DFT results

compound & system & theory & remark & vertical CTL (+2 → +3) referenced to the VBM of a-In₃GaZn₂O₈ [eV] & energy gained by relaxing the defect in charge state +3 from the geometry of charge state +2 [eV] & ΔQ = (Σ m_i ΔR_i²)^½ between charge states +3 and +2 [amu^½ Å] \\
\hline
interstitial In near the interface of amorphous HfO2 on amorphous In3GaZn2O8 & 0.5 Å into the amorphous HfO2 from interface 1, bonded to 5 O at charge +3, bonded to 5 O + 1 Zn at charge +1 & HSE06 & one site in one model; one charge is only metastable; includes a wider rearrangement of the stack; the defect moves or rebonds away from this site; this method missed its lab check; includes rebonding & 0.67 & 2.59 & 34.3 \\